We ran transition-state theory on r²SCAN+rVV10 (no better than guessing on published processes) on the initial uptake of PH3 with no inhibitor on Ge(100)-(2×1), with one H on each dimer atom versus amorphous SiO2 with 4.1 OH per nm² (precursor at 10 Pa) (remark: this method missed its lab check on sticking probabilities; first steps on ideal surfaces, not a film's selectivity; one patch of a glass that a learned potential made; the limits are for a further step that takes 1 s or no time; the slab has a lower form; this approach missed its lab check on selectivity) and found that its lower-bound log10 uptake selectivity (rate on H-terminated Ge over rate on SiO2) at 400 °C is 2.4, its lower-bound log10 uptake selectivity (rate on H-terminated Ge over rate on SiO2) at 500 °C is 0.8, its lower-bound log10 uptake selectivity (rate on H-terminated Ge over rate on SiO2) at 600 °C is 0.7, its upper limit of log10 selectivity (ratio of uptake rates) for H-terminated Ge over SiO2 at 400 °C is 9.7, its upper limit of log10 selectivity (ratio of uptake rates) for H-terminated Ge over SiO2 at 500 °C is 9.2 and its upper limit of log10 selectivity (ratio of uptake rates) for H-terminated Ge over SiO2 at 600 °C is 8.3.